Simulation summary

When Pd2AgSn in P4/mmm, No. 123 is calculated with r2SCAN meta-GGA (remark: without LO-TO splitting), the maximum zone-center phonon frequency (no LO-TO splitting) is 187 cm⁻¹.